Crystal; Space group; Theory; Result; measured
RbTb2CuS4; Cmcm; r2SCAN shifted to the HSE06 gap; "refractive index n (λ → ∞) 2.36; high-frequency dielectric constant 5.57; index of refraction at 589 nm 2.53; long-wavelength birefringence 0.129; 589 nm birefringence 0.147; direct optical absorption onset E_onset at 1 μm⁻¹ 2.50 eV"; -
Y3Rh4; R-3; r²SCAN; volume per atom 18.9 A^3/atom; -
Ca3Ag2In4; C2/m; r²SCAN; "plasma frequency ωp 3.69 eV; vF,rms 6.01 ×10⁵ m/s; interconnect figure of merit ρλ 23.4 ×10⁻¹⁶ Ω m²; plasma frequency along the direction where it is lowest 2.94 eV; largest principal plasma frequency 4.17 eV; ρλ product along the best axis 17.6 ×10⁻¹⁶ Ω m²"; -
Sn5SbTe4; I4/mmm; r2SCAN+rVV10; "average Sn Bader charge 0.62 e; average Sb Bader charge -0.44 e; average Te Bader charge -0.66 e"; -
RhCuZnIn; F-43m; r²SCAN; "optical reflectivity R at 450 nm 29 %; optical reflectivity R at 550 nm 50 %; optical reflectivity R at 633 nm 55 %; optical reflectivity R at 650 nm 57 %"; -
CoPt5; Amm2; r²SCAN; "distance between the nearest cobalt and platinum atoms 2.61 Å; dNN(Pt–Pt) 2.71 Å"; -
Ni5Cu; Amm2; r²SCAN; DOS at EF 1.26 per eV per atom; -
Ba2AgGe3; Fmmm; r²SCAN; "optical reflectivity R at 450 nm 39 %; optical reflectivity R at 550 nm 44 %; optical reflectivity R at 633 nm 43 %; optical reflectivity R at 650 nm 43 %"; -
Y3Pd12In; P4/mmm; r²SCAN; "number of electrons in occupied 4d states per Y atom 2.0; barycentre of the filled part of the Y 4d band referenced to the Fermi energy -2.74 eV; number of electrons in occupied 4d states per Pd atom 9.4; barycentre of the filled part of the Pd 4d band referenced to the Fermi energy -2.50 eV; number of electrons in occupied 5s states per In atom 1.2; barycentre of the filled part of the In 5s band referenced to the Fermi energy -5.58 eV"; -
Ca3Fe7Si6O24; P1; r2SCAN+U; "elastic constant C11 248 GPa; elastic constant C12 106 GPa; elastic constant C13 107 GPa; elastic constant C22 252 GPa; elastic constant C23 103 GPa; elastic constant C33 258 GPa"; -
PrRh3C; Pm-3m; r²SCAN; "optical reflectivity R at 450 nm 51 %; optical reflectivity R at 550 nm 55 %; optical reflectivity R at 633 nm 49 %; optical reflectivity R at 650 nm 49 %"; -
Hf2Rh5Ir; Pbam; r²SCAN; "optical reflectivity R at 450 nm 52 %; optical reflectivity R at 550 nm 50 %; optical reflectivity R at 633 nm 66 %; optical reflectivity R at 650 nm 66 %"; -
NbW2Cr; F-43m; r²SCAN; "plasma frequency ωp 6.38 eV; vF,rms 6.65 ×10⁵ m/s; interconnect figure of merit ρλ 8.70 ×10⁻¹⁶ Ω m²"; -
La4PtO7; C2/m; HSE; "computed direct band gap 2.71 eV; computed electronic band gap Eg with SOC included 2.01 eV; computed minimum direct band gap with spin-orbit coupling 2.71 eV"; -
Nd3Ru2Ge2; Pbcm; r²SCAN; volume per atom 22.2 A^3/atom; -
VCo2Ni8; C2/m; r²SCAN; "average V Bader charge 1.16 e; average Co Bader charge 0.18 e; average Ni Bader charge -0.19 e"; -
Sr2CuF8; P-1; r2SCAN + SOC; "MAE per unit volume 0.019 MJ/m³; E_MAE 0.0091 meV per magnetic atom; total spin magnetisation (μ₀M_spin) 0.08 T"; -
Au8Ge3Bi3; C2/m; r²SCAN; "number of electrons in occupied 5d states per Au atom 9.6; barycentre of the filled part of the Au 5d band referenced to the Fermi energy -4.82 eV; number of electrons in occupied 4s states per Ge atom 1.7; barycentre of the filled part of the Ge 4s band referenced to the Fermi energy -8.38 eV; number of electrons in occupied 4p states per Ge atom 2.8; barycentre of the filled part of the Ge 4p band referenced to the Fermi energy -3.85 eV"; -
La2FeZnC; P4/mmm; r²SCAN; "color coordinate L* 78; CIELAB a* (+ red, − green) 0.00; b* (CIELAB color) -1; CIE 1976 a,b chroma 1"; -
Sc3RhIn3Sn2; P-62m; r²SCAN; "shear modulus 44.3 GPa; E 113 GPa; Poisson's ratio 0.27; mass per unit volume 6.90 g cm⁻³; bulk modulus 81.8 GPa; AU 0.12"; -
Au5AlSn; C2/c; r²SCAN; DOS at EF 0.31 per eV per atom; -
ScTiNi2Sn2; R3m; r²SCAN; ρλ along the worst axis 34.4 ×10⁻¹⁶ Ω m²; -
Sn3P2Se6; P-3; r2SCAN+rVV10; "average Sn Bader charge 0.97 e; average P Bader charge 0.28 e; average Se Bader charge -0.58 e"; -
La5ScIn6; Immm; r²SCAN; "volume-normalised absorption cross-section of a small spherical particle in water over 400–700 nm 17 μm²/μm³; volume-normalised absorption cross-section of a small spherical particle in water over 700–1350 nm 4.3 μm²/μm³"; -
ordered Mg0.5Zn0.5; Pmma; r²SCAN; "Im ε_inter at ħω = 3 eV 7.6; Im ε_inter at ħω = 5 eV 1.3"; -
La2Rh3AgSb4; P-4m2; r²SCAN; "number of electrons in occupied 5d states per La atom 2.2; barycentre of the filled part of the La 5d band referenced to the Fermi energy -2.43 eV; number of electrons in occupied 4f states per La atom 0.2; barycentre of the filled part of the La 4f band referenced to the Fermi energy -1.59 eV; number of electrons in occupied 4d states per Rh atom 8.5; barycentre of the filled part of the Rh 4d band referenced to the Fermi energy -2.56 eV"; -
TlGaTeO6; P-31c; r2SCAN + SOC; "spin-orbit-induced spin splitting in the valence band 0.00 meV; spin-splitting parameter α of the valence band 0.00 eV Å; conduction-band spin splitting 0.00 meV; linear spin-splitting coefficient of the conduction band 0.00 eV Å"; -
SrPbCdO4; P2/m; r²SCAN; "number of electrons in occupied 6s states per Pb atom 1.0; centre of gravity of the occupied Pb 6s states with respect to the top of the valence band -6.45 eV; number of electrons in occupied 6p states per Pb atom 0.9; centre of gravity of the occupied Pb 6p states with respect to the top of the valence band -2.81 eV; number of electrons in occupied 4d states per Cd atom 9.9; centre of gravity of the occupied Cd 4d states with respect to the top of the valence band -6.26 eV"; -
LaMgAgAu; F-43m; r²SCAN; "Im ε_inter at ħω = 3 eV 7.4; Im ε_inter at ħω = 5 eV 6.1"; -
C40H16Br2N8O2; C2; r2SCAN+rVV10; "c-axis electron effective mass 2.0 mₑ; b-axis electron effective mass 3.2 mₑ"; -
Rb3La2UTe6; C2/m; r2SCAN+rVV10; "effective density of states in the valence band at 300 K 9e+20 per cm³; energy separation to the next valence band of the same spin 0.00 eV; energy spacing ΔE between the α- and β-spin valence-band tops 1.39 eV"; -
KCN; Cc; r2SCAN shifted to the HSE06 gap; "refractive index n along [100] at λ = 589 nm 1.42; refractive index along c* at a wavelength of 589 nm 1.51; b-axis refractive index at 589 nm 1.51"; KCN (cubic, Fm-3m): refractive index = 1.41 (at 589 nm)